Simulation summary

Within transition-state theory on ωB97M-V//r2SCAN+rVV10, (dimethylamino)trimethylsilane adsorbed on dried amorphous SiO2 surface exposing strained Si sites (free OH density 1.4 nm⁻²) (supercell area 1.45 nm², p_gas = 10 Pa) (remark: not checked against measurements; one patch of a glass that a learned potential made; the slab has a lower form) is found to have a log₁₀ of the equilibrium fractional surface coverage of the undissociated molecule at 250 °C, reactions excluded of 0.0.